Calculations on the initial uptake of MoO2Cl2 after the inhibitor 3-hexyne (100 Pa; a full layer wherever it stays) on bare Mo(110) surface relative to amorphous TiO₂ with 4.1 OH nm⁻² (10 Pa precursor partial pressure) with transition-state theory on r2SCAN+rVV10 (no better than guessing on published processes) (remark: this method missed its lab check on sticking probabilities; first steps on ideal surfaces, not a film's selectivity; one patch of a glass that a learned potential made; this approach missed its lab check on selectivity; uptake on Mo(110) is rough; uptake on TiO2 is rough) yield a log10 of the relative uptake rate on Mo(110) versus TiO₂ at 250 °C of -3.2, a log10 of the relative uptake rate on Mo(110) versus TiO₂ at 400 °C of -3.5 and a log10 of the relative uptake rate on Mo(110) versus TiO₂ at 550 °C of -3.6.